First-principles data

crystal, system, functional, remark, result
amorphous InGaZnO4 of low density (5.53 g/cm³), "In atom (with a share of the trapped electrons; neighbours O at 2.11, 2.14, 2.32 and 2.47 Å; nearest metal Ga at 2.64 Å; 1.71 Å from the defect) at an O vacancy (charge 0; the missing O was bonded to 1 In and 2 Ga; nearest metals Ga at 1.6 Å, In at 1.7 Å, Ga at 2.5 Å, Zn at 3.0 Å and Ga at 3.5 Å)", HSE06 ΔSCF on r²SCAN geometries, not checked against measurements; a learned potential made the glass, "In 3d chemical shift in binding energy, referenced to the average of all In sites in the defect-free film -0.23 eV"
In2O3 in the amorphous state, metal with a share of the trapped electrons at interstitial H (charge -1; with two electrons trapped on metals), r²SCAN ΔSCF, "not checked against measurements; a learned potential made the glass; without the cell's charged background, about 0.2 eV higher per unit of positive charge; most sites may ionize in a larger cell; some sites aren't minima in HSE06; most sites include a lasting rearrangement of the glass; most sites are probably less stable than at charge +1", "In 3d BE shift vs. the defect-free film's In mean (average of 29 In sites) -0.31 eV; minimum In 3d core-level binding-energy shift over 29 In sites (relative to the In mean in the defect-free film) -0.74 eV; shift in In 3d core-electron binding energy (ΔCEBE) from the In average of the film without defects, maximum of 29 indium sites 0.07 eV; avg. ΔBE(In 3d) (4 sites bonded to 3 O, vs. mean In BE of the defect-free film) -0.36 eV; avg. ΔBE(In 3d) (20 sites bonded to 4 O, vs. mean In BE of the defect-free film) -0.29 eV; avg. ΔBE(In 3d) (5 sites bonded to 5 O, vs. mean In BE of the defect-free film) -0.35 eV"
amorphous In-Ga-Zn oxide (In:Ga:Zn = 5:1:3), "In atom (with a share of the trapped electrons; neighbours O at 2.12, 2.14 and 2.30 Å; nearest metal Ga at 2.71 Å; 2.6 Å from the defect) at an O vacancy holding one H (charge -1; as H on metal; the missing O was bonded to 1 Ga and 2 Zn; nearest metals Zn at 2.0 Å, Zn at 2.0 Å, Ga at 2.1 Å, In at 2.6 Å and Ga at 3.3 Å)", HSE06 ΔSCF on r²SCAN geometries, "not checked against measurements; a learned potential made the glass; metals trap two of the electrons, and in HSE06 such forms are almost never as stable as charge +1; without the cell's charged background, about 0.2 eV higher per unit of positive charge", "In 3d chemical shift in binding energy, referenced to the average of all In sites in the defect-free film -0.13 eV"
a-InGaZnO (In:Ga:Zn = 3:1:2), "In atom (neighbours O at 2.07, 2.09, 2.11, 2.18 and 2.21 Å; nearest metal In at 3.17 Å; 2.94 Å from the defect) at interstitial H (charge +1; as a hydroxyl; nearest metals Zn at 2.2 Å, Ga at 2.5 Å, In at 2.6 Å, In at 2.9 Å and In at 2.9 Å)", LAK ΔSCF on r²SCAN geometries, "not checked against measurements; a learned potential made the glass; without the cell's charged background, about 0.2 eV higher per unit of positive charge", "In 3d chemical shift in binding energy, referenced to the average of all In sites in the defect-free film 0.04 eV"